First-principles data

formula & symmetry & system & theory & remark & result \\
\hline
La$_2$Pt & I4/mcm & - & DFT-r2SCAN & - & density of states within about 0.2 eV of the Fermi energy 1.041 states/eV per atom; unscreened plasma energy averaged over polarisation directions 3.734 eV; Drude plasma frequency for light polarized in the basal plane 3.248 eV; ω$_p$ ∥ c 4.553 eV; orientationally averaged ρλ figure of merit 15.69 10⁻¹⁶ Ω m²; basal-plane resistivity scaling figure of merit (ρ$_{0λ}$) 18.42 10⁻¹⁶ Ω m² \\
TaCuNi & P6$_3$/mmc & - & PET-OMat-S (machine-learned potential) & - & volume 13.7 Å³/atom \\
ZrNiCuIn & F$\bar{4}$3m & - & PET-OMat-S (machine-learned potential) & - & polycrystalline longitudinal elastic wave velocity v$_l$ 4.749 km/s; transverse elastic wave velocity in the polycrystal 2.404 km/s; elastic Debye temperature θ$_D$ 317.9 K \\
PdNiSb & F$\bar{4}$3m & at the lattice parameters of AuNiSb & MS1 & - & net magnetic moment μ 0.00 μB per atom \\
NaIrS$_2$ & P$\bar{3}$m1 & - & PET-OMat-S (machine-learned potential) & - & formation enthalpy -0.71 eV/atom \\
Ca$_2$Bi$_2$AlBO$_8$ & Cm & - & DFT (LDA) & doubtful: it includes the strain energy of another functional's geometry & formation enthalpy -2.49 eV/atom \\
vacancy-ordered double perovskite cesium hexaiodotellurate & - & - & AM05 & - & volume 46.2 Å³/atom \\
MgAl$_2$ZrO$_6$ & P$\bar{3}$m1 & - & DFT-PBEsol & - & bulk modulus B 182 GPa \\
Ca$_2$NiPd & Immm & - & PET-OMat-S (machine-learned potential) & - & volume 21.1 Å³/atom \\
Ca$_2$PtGaN & P4/mmm & - & DFT-HSE06 & - & volume 19.1 Å³/atom \\
VZrTa$_2$Ge$_2$ & I4mm & - & PET-MAD-S 1.6 (machine-learned potential) & - & volume 17.4 Å³/atom \\
GaAl$_3$SbAs$_3$ & P3m1 & - & PET-OMat-S+D3(BJ) (machine-learned potential) & - & volume 24.3 Å³/atom \\
Sc$_5$Y$_3$N$_8$ & P4mm & - & DFT-HSE06 & - & crystal density 4.966 g/cc; ⟨d$_{NN}$⟩ 2.234 angstrom; a 4.666 angstrom; unit cell dimension c 9.269 angstrom; average distance from the Y site to its 6 nearest neighbors 2.363 angstrom \\
Ca$_2$S$_5$O & C2 & - & DFT-r2SCAN & doubtful: the cell and its end members may not have kept one structure & ΔE$_{mix}$ vs. Aea2 CaO$_3$ and Aea2 CaS$_3$ 78.38 meV/atom \\
RbHgAuS$_2$ & Cmme & - & DFT-PBEsol & - & theoretical band gap E$_g$ 1.30 eV \\
RbMg4Sb3 & P4/mmm & - & vdW-DF2 & - & harmonic mean of the directional hole effective masses 0.620 m0; shear modulus (VRH average) 8.87 GPa; E$_{Hill}$ 23.25 GPa; elastic stiffness constant C$_{11}$ 55.67 GPa; elastic stiffness constant C$_{12}$ 6.33 GPa \\
MgLaPt$_2$Zn$_2$ & P$\bar{3}$m1 & - & DFT-HSE06 & - & volume 19.4 Å³/atom \\
Ca$_3$Hg$_2$P$_4$ & C2/m & at the lattice parameters of Ca$_3$Zn$_2$P$_4$ & DFT-r2SCAN & doubtful: differences from other cells or methods may come from unequal k-meshes, smearings or other settings & lowest zone-center optical phonon frequency (negative if imaginary) 59.60 cm^-1 \\
RhCu$_2$Ga & P4/mmm & - & DFT-PBEsol & - & elastic stiffness constant C$_{13}$ 139.4 GPa; elastic stiffness constant C$_{33}$ 260.4 GPa; elastic stiffness constant C$_{44}$ 99.72 GPa; unscreened plasma energy averaged over polarisation directions 4.896 eV; Drude plasma frequency for light polarized in the basal plane 5.490 eV; ω$_p$ ∥ c 3.410 eV \\
Ni$_3$SeO$_5$ & R3 & - & rVV10 & doubtful: the cell and its end members may not have kept one structure & ΔE$_{mix}$ vs. P$\bar{3}$m1 NiO$_2$ and P$\bar{3}$m1 NiSe$_2$ 95.49 meV/atom \\
Hf$_2$Zr$_2$S$_3$Se$_5$ & P3m1 & +3% biaxial strain parallel to (0001) & HSE06+D3(BJ) & - & theoretical E$_g$ (direct) 1.607 eV; E(ε) − E(0) 19.38 meV/atom; mean in-plane stress σ$_∥$ (positive = tensile) 4.326 GPa \\
B$_4$AsSb$_3$ & I$\bar{4}$2m & - & DFT-HSE06 & - & theoretical band gap E$_g$ 1.38 eV \\
VZrCN & R3m & - & DFT-PBEsol & without LO-TO splitting & highest phonon wavenumber at q = 0 (without LO–TO splitting) 664 cm^-1 \\
LaYRhPd & Amm2 & - & PET-OMat-S (machine-learned potential) & - & bulk modulus B 77 GPa \\